Computed values

With PBEsol, we obtain for Nb2CN (Amm2) a density of states within about 0.4 eV of the Fermi level of 0.414 states/eV per atom.

Calculations on V3MoSe8 (No. 12) with rev-vdW-DF2 yield a density of states within about 0.4 eV of the Fermi level of 0.662 states/eV per atom, a spin polarisation near the Fermi level of 27.81 % and a largest spin moment on one atom of 1.386 μB.

With rSCAN, we obtain for TiW2HfO8 (No. 6) (-3% uniaxial strain along [010]) a density of states within about 0.4 eV of the Fermi level of 0.327 states/eV per atom.

With PBE, we obtain for MoTaHfC3 (No. 15) a density of states within about 0.4 eV of the Fermi level of 0.397 states/eV per atom.